Calculated properties

Q: What does vdW-DF2 give for a neutral sulfur-on-selenium antisite (site 1 of 2) in Mo3VS6Se2 in P3m1, #156 (36-atom cell)?
A: The N(E) within ~0.4 eV of EF is 0.170 states/eV per atom, the spin polarization P close to the Fermi level is -29.94 %, the total magnetization of the cell is 2.428 μ_B and the maximum site-projected spin moment is 0.756 μ_B.

Q: What does PBEsol give for the neutral carbon self-interstitial in Ti6CO2 in P-31m, #162 (27-atom cell)?
A: The N(E) within ~0.4 eV of EF is 0.734 states/eV per atom.